Simulation summary

formula; space group; system; method; remark; result
Ti(0001) slab with a single Hf-for-Ti substitution at 4.5 Å depth; -; -; BEEF-vdW on rescaled rev-vdW-DF2 geometries; "the same calculation in rev-vdW-DF2 missed its lab check on pure metals; magnetic, but relaxed without spin"; formation energy of substitutional Hf on the Ti site (referenced to the elemental solids) 0.14 eV
gaseous Sn(SH)3; -; name: tris(sulfanyl)tin; binary-encounter-Bethe (BEB) theory on Hartree-Fock orbitals with an ωB97M-V threshold; not checked against measurements; "electron-impact total ionization cross section (TICS) at 10 eV 0.310 Å²; electron-impact total ionization cross section (TICS) at 12 eV 1.34 Å²; electron-impact total ionization cross section (TICS) at 15 eV 3.80 Å²; electron-impact total ionization cross section (TICS) at 20 eV 7.88 Å²; electron-impact total ionization cross section (TICS) at 30 eV 12.6 Å²; electron-impact total ionization cross section (TICS) at 50 eV 15.6 Å²"
an isolated pair of neutral Sr and Os atoms; -; lowest electronic state found; scalar-relativistic r²SCAN; -; "E(HOMO) at a distance of 0.8 Å -4.19 eV; E(HOMO) at a distance of 0.9 Å -5.38 eV; E(HOMO) at a distance of 1 Å -6.03 eV; E(HOMO) at a distance of 1.1 Å -5.66 eV; E(HOMO) at a distance of 1.2 Å -5.39 eV; E(HOMO) at a distance of 1.3 Å -5.18 eV"
HfO2; Pca2_1; complex formed by a N substitutional on O and an interstitial H atom, energetically preferred configuration in each charge state; DD-r²SCAN; not checked against measurements; "E(2+/0) - E_VBM 1.82 eV; pressure coefficient of the energy separation from the VBM up to the (+2/0) level -12 meV/GPa; rate of change with pressure of EC − ET for the (+2/0) level 24 meV/GPa"